monoclinic Ga2AlInAs2BiSb in Pm, no. 6 was studied in DFT-r2SCAN (remark: doubtful: it includes the strain energy of another functional's geometry), where its alloy formation enthalpy from the Pm parent compounds Ga2AlInAs2Sb2 and Ga2AlInAs2Bi2 equals 5.461 meV atom⁻¹.